We ran HSE06 on r2SCAN geometries on a Ga atom (bonded to 5 O; 2.60 Å from the defect) at interstitial H (charge -1; as a hydroxyl; nearest metals Ga at 2.4 Å, Ga at 2.6 Å, Zn at 2.9 Å, In at 2.9 Å and Zn at 3.0 Å) in InGaZnO₄ in the amorphous state (remark: such values missed their lab check; a learned potential made the glass; it may ionize in a larger cell; metals trap two of the electrons, and in HSE06 such forms are almost never as stable as charge +1; includes a lasting rearrangement of the glass) and found that its C_Q(⁷¹Ga) is -20.3 MHz.